Computed values

## low-density a-InGaZnO4 model with ρ = 5.24 g·cm⁻³, Ga atom (with a share of the trapped electrons; neighbours O at 1.86, 1.89 and 1.95 Å; nearest metal Ga at 2.58 Å; 1.44 Å from the defect) at an O vacancy holding one H (charge -1; as H on metal; the missing O was bonded to 2 Ga and 1 Zn; nearest metals Ga at 1.4 Å, Ga at 1.4 Å, Zn at 1.9 Å, Ga at 3.8 Å and In at 3.8 Å)
DFT-r2SCAN results
remark: a learned potential made the glass; metals trap two of the electrons, and in HSE06 such forms are almost never as stable as charge +1
change in atomic-sphere s occupancy Δn_s (same atom, with the defect minus without): 0.11